DFT results

We ran r²SCAN on Fe12Lu2P7 [P-6, No. 174] and found that its Lu 5d partial density of states at the Fermi level per eV per Lu atom is 0.27, its Lu 4f partial density of states at the Fermi level per eV per Lu atom is 0.004, its Fe 3d partial density of states at the Fermi level per eV per Fe atom is 0.76 and its P 3p partial density of states at the Fermi level per eV per P atom is 0.098.
When Pd4Zn3Si [I4/mmm] is calculated with r²SCAN, the Pd 4d partial density of states at the Fermi level per eV per Pd atom is 0.27, the Zn 3d partial density of states at the Fermi level per eV per Zn atom is 0.007 and the Si 3p partial density of states at the Fermi level per eV per Si atom is 0.52.
When La5SbTe4 [I4/mmm] is calculated with r²SCAN+rVV10, the La 5d partial density of states at the Fermi level per eV per La atom is 0.87, the La 4f partial density of states at the Fermi level per eV per La atom is 0.21, the Sb 5s partial density of states at the Fermi level per eV per Sb atom is 0.003, the Sb 5p partial density of states at the Fermi level per eV per Sb atom is 0.088, the Te 5s partial density of states at the Fermi level per eV per Te atom is 0.004 and the Te 5p partial density of states at the Fermi level per eV per Te atom is 0.073.
When NiYSi [I41md, No. 109] is calculated with r²SCAN, the Y 4d partial density of states at the Fermi level per eV per Y atom is 0.66, the Ni 3d partial density of states at the Fermi level per eV per Ni atom is 0.53 and the Si 3p partial density of states at the Fermi level per eV per Si atom is 0.49.
We ran r²SCAN on GaPd4Ca2Sb3 [P-4m2, No. 115] and found that its Ca 3d partial density of states at the Fermi level per eV per Ca atom is 0.36, its Pd 4d partial density of states at the Fermi level per eV per Pd atom is 0.33, its Ga 4s partial density of states at the Fermi level per eV per Ga atom is 0.13, its Ga 4p partial density of states at the Fermi level per eV per Ga atom is 0.45, its Sb 5s partial density of states at the Fermi level per eV per Sb atom is 0.057 and its Sb 5p partial density of states at the Fermi level per eV per Sb atom is 0.55.
We ran r²SCAN on Al2ZrGe2 [Cmcm, No. 63] and found that its Zr 4d partial density of states at the Fermi level per eV per Zr atom is 0.74, its Al 3p partial density of states at the Fermi level per eV per Al atom is 0.29, its Ge 4s partial density of states at the Fermi level per eV per Ge atom is 0.025 and its Ge 4p partial density of states at the Fermi level per eV per Ge atom is 0.25.
We ran r²SCAN on Rh3RuCa2Si4 [P-4m2, No. 115] and found that its Ca 3d partial density of states at the Fermi level per eV per Ca atom is 0.27, its Ru 4d partial density of states at the Fermi level per eV per Ru atom is 0.52, its Rh 4d partial density of states at the Fermi level per eV per Rh atom is 0.26 and its Si 3p partial density of states at the Fermi level per eV per Si atom is 0.23.
We ran r²SCAN on ZnAg4Sr2 [P21/m, No. 11] and found that its Sr 4d partial density of states at the Fermi level per eV per Sr atom is 0.53, its Ag 4d partial density of states at the Fermi level per eV per Ag atom is 0.029 and its Zn 3d partial density of states at the Fermi level per eV per Zn atom is 0.004.
We ran r²SCAN on Sn3Ti2Sc4C3 [C2/c, No. 15] and found that its Sc 3d partial density of states at the Fermi level per eV per Sc atom is 0.44, its Ti 3d partial density of states at the Fermi level per eV per Ti atom is 0.64, its Sn 5s partial density of states at the Fermi level per eV per Sn atom is 0.023, its Sn 5p partial density of states at the Fermi level per eV per Sn atom is 0.19 and its C 2p partial density of states at the Fermi level per eV per C atom is 0.036.
We ran r²SCAN on AuNi4Mn [F-43m, No. 216] and found that its Mn 3d partial density of states at the Fermi level per eV per Mn atom is 0.43, its Ni 3d partial density of states at the Fermi level per eV per Ni atom is 1.00 and its Au 5d partial density of states at the Fermi level per eV per Au atom is 0.11.
We ran r²SCAN on ZnCo2La2 [C2/c, No. 15] and found that its La 5d partial density of states at the Fermi level per eV per La atom is 0.53, its La 4f partial density of states at the Fermi level per eV per La atom is 0.061, its Co 3d partial density of states at the Fermi level per eV per Co atom is 0.57 and its Zn 3d partial density of states at the Fermi level per eV per Zn atom is 0.008.
When In5Ge [Cmmm, No. 65] is calculated with r²SCAN, the In 5s partial density of states at the Fermi level per eV per In atom is 0.12, the In 5p partial density of states at the Fermi level per eV per In atom is 0.29, the Ge 4s partial density of states at the Fermi level per eV per Ge atom is 0.067 and the Ge 4p partial density of states at the Fermi level per eV per Ge atom is 0.46.
We ran r²SCAN on In7Pd4Y3 [C2/m, No. 12] and found that its Y 4d partial density of states at the Fermi level per eV per Y atom is 0.69, its Pd 4d partial density of states at the Fermi level per eV per Pd atom is 0.17, its In 5s partial density of states at the Fermi level per eV per In atom is 0.044 and its In 5p partial density of states at the Fermi level per eV per In atom is 0.36.
When Sr2Mg3In4 [Cmce] is calculated with r²SCAN, the Sr 4d partial density of states at the Fermi level per eV per Sr atom is 0.69, the In 5s partial density of states at the Fermi level per eV per In atom is 0.088 and the In 5p partial density of states at the Fermi level per eV per In atom is 0.57.
We ran r²SCAN on CuNiBaGe [R3m, No. 160] and found that its Ba 5d partial density of states at the Fermi level per eV per Ba atom is 0.47, its Ni 3d partial density of states at the Fermi level per eV per Ni atom is 0.49, its Cu 3d partial density of states at the Fermi level per eV per Cu atom is 0.11, its Ge 4s partial density of states at the Fermi level per eV per Ge atom is 0.025 and its Ge 4p partial density of states at the Fermi level per eV per Ge atom is 0.34.
When MnTiTe4 [P2/m] is calculated with r²SCAN+rVV10, the Mn 3d partial density of states at the Fermi level per eV per Mn atom is 0.27, the Ti 3d partial density of states at the Fermi level per eV per Ti atom is 0.70, the Te 5s partial density of states at the Fermi level per eV per Te atom is 0.007 and the Te 5p partial density of states at the Fermi level per eV per Te atom is 0.35.